First-principles data

DFT-r2SCAN run on hexagonal Nb2FeAl3 (P6_3/mmc) finished: signed spin polarisation of the current (majority +, minority −) = 0.00 %, lowest plasma frequency ω_p along any direction = 2.36 eV, largest principal value of the plasma frequency tensor = 2.40 eV, ρ_0λ = 28.6 10⁻¹⁶ Ω m², product of bulk resistivity and mean free path along the most favourable axis = 28.1 10⁻¹⁶ Ω m², resistivity times electron mean free path along the axis where the product is largest = 29.6 10⁻¹⁶ Ω m²
DFT-r2SCAN run on hexagonal Ti3TaNi12 (P-6m2) finished: signed spin polarisation of the current (majority +, minority −) = 0.00 %, lowest plasma frequency ω_p along any direction = 1.81 eV, largest principal value of the plasma frequency tensor = 2.64 eV, ρ_0λ = 34.4 10⁻¹⁶ Ω m², product of bulk resistivity and mean free path along the most favourable axis = 21.1 10⁻¹⁶ Ω m², resistivity times electron mean free path along the axis where the product is largest = 50.1 10⁻¹⁶ Ω m²
DFT-r2SCAN run on MnGaAl2 (I4/mmm) finished: signed spin polarisation of the current (majority +, minority −) = 0.00 %, lowest plasma frequency ω_p along any direction = 2.82 eV, largest principal value of the plasma frequency tensor = 4.66 eV, ρ_0λ = 17.2 10⁻¹⁶ Ω m², product of bulk resistivity and mean free path along the most favourable axis = 13.8 10⁻¹⁶ Ω m², resistivity times electron mean free path along the axis where the product is largest = 33.9 10⁻¹⁶ Ω m²
DFT-r2SCAN run on orthorhombic PaNi (Cmcm) finished: signed spin polarisation of the current (majority +, minority −) = 0.00 %, lowest plasma frequency ω_p along any direction = 4.35 eV, largest principal value of the plasma frequency tensor = 5.27 eV, ρ_0λ = 8.7 10⁻¹⁶ Ω m², product of bulk resistivity and mean free path along the most favourable axis = 7.7 10⁻¹⁶ Ω m², resistivity times electron mean free path along the axis where the product is largest = 11.3 10⁻¹⁶ Ω m²
DFT-r2SCAN run on YPd5Bi2 (I4/mmm) finished: signed spin polarisation of the current (majority +, minority −) = 0.00 %
DFT-r2SCAN run on orthorhombic ThRh (Cmcm) finished: signed spin polarisation of the current (majority +, minority −) = 0.00 %, lowest plasma frequency ω_p along any direction = 4.49 eV, largest principal value of the plasma frequency tensor = 6.16 eV, ρ_0λ = 11.6 10⁻¹⁶ Ω m², product of bulk resistivity and mean free path along the most favourable axis = 9.1 10⁻¹⁶ Ω m², resistivity times electron mean free path along the axis where the product is largest = 16.7 10⁻¹⁶ Ω m²
DFT-r2SCAN run on tetragonal LaNi2Si2 (I4/mmm) finished: signed spin polarisation of the current (majority +, minority −) = 0.00 %, lowest plasma frequency ω_p along any direction = 4.32 eV, largest principal value of the plasma frequency tensor = 5.16 eV, ρ_0λ = 11.5 10⁻¹⁶ Ω m², product of bulk resistivity and mean free path along the most favourable axis = 10.1 10⁻¹⁶ Ω m², resistivity times electron mean free path along the axis where the product is largest = 12.3 10⁻¹⁶ Ω m²
DFT-r2SCAN run on monoclinic VRu2Ir2 (C2/c) finished: signed spin polarisation of the current (majority +, minority −) = 0.00 %, lowest plasma frequency ω_p along any direction = 3.75 eV, largest principal value of the plasma frequency tensor = 5.05 eV, ρ_0λ = 9.5 10⁻¹⁶ Ω m², product of bulk resistivity and mean free path along the most favourable axis = 7.0 10⁻¹⁶ Ω m², resistivity times electron mean free path along the axis where the product is largest = 13.0 10⁻¹⁶ Ω m²
DFT-r2SCAN run on orthorhombic LuPtAl (Pnma) finished: signed spin polarisation of the current (majority +, minority −) = 0.00 %, lowest plasma frequency ω_p along any direction = 3.17 eV, largest principal value of the plasma frequency tensor = 4.26 eV, ρ_0λ = 18.5 10⁻¹⁶ Ω m², product of bulk resistivity and mean free path along the most favourable axis = 15.8 10⁻¹⁶ Ω m², resistivity times electron mean free path along the axis where the product is largest = 25.1 10⁻¹⁶ Ω m²
DFT-r2SCAN run on orthorhombic Ta2FeOsAl2 (Cmcm) finished: signed spin polarisation of the current (majority +, minority −) = 2 %, lowest plasma frequency ω_p along any direction = 2.34 eV, largest principal value of the plasma frequency tensor = 2.85 eV, ρ_0λ = 22.7 10⁻¹⁶ Ω m², product of bulk resistivity and mean free path along the most favourable axis = 19.8 10⁻¹⁶ Ω m², resistivity times electron mean free path along the axis where the product is largest = 27.1 10⁻¹⁶ Ω m²
DFT-r2SCAN run on full-Heusler Ni2ZrSn finished: signed spin polarisation of the current (majority +, minority −) = 0.00 %, lowest plasma frequency ω_p along any direction = 4.00 eV, largest principal value of the plasma frequency tensor = 4.00 eV, ρ_0λ = 13.8 10⁻¹⁶ Ω m², product of bulk resistivity and mean free path along the most favourable axis = 13.8 10⁻¹⁶ Ω m², resistivity times electron mean free path along the axis where the product is largest = 13.8 10⁻¹⁶ Ω m²
DFT-r2SCAN run on tetragonal Ta4Co8Ga3Al (P4/mmm) finished: signed spin polarisation of the current (majority +, minority −) = 100 %, lowest plasma frequency ω_p along any direction = 3.09 eV, largest principal value of the plasma frequency tensor = 3.15 eV, ρ_0λ = 26.3 10⁻¹⁶ Ω m², product of bulk resistivity and mean free path along the most favourable axis = 25.9 10⁻¹⁶ Ω m², resistivity times electron mean free path along the axis where the product is largest = 27.1 10⁻¹⁶ Ω m²